Within DFT (PBEsol), the (100) monoclinic Rb5H3Cl2 surface [C2/m, no. 12] (18.7 Å film) is found to have a surface energy per unit area of 0.24 J m⁻².

Within PET-OMat-S (machine-learned potential), the (010) surface of PdCu4 [C2/m] (3.7 Å film) is found to have a surface energy per unit area of 1.57 J m⁻².